Calculated properties

When substitutional N at the O site in amorphous InGaZnO<sub>4</sub> quenched at 3 K/ps (site: O, original bonds: O–In 2.06 Å, O–In 2.09 Å, O–In 2.10 Å) is calculated with DFT-HSE06 (remark: a learned potential made the glass; not checked against measurements, and a related check on crystals missed; the RPA puts such levels lower in energy; one site in one model), the charge-state transition level (+/-) under the CBM is 0.80 eV.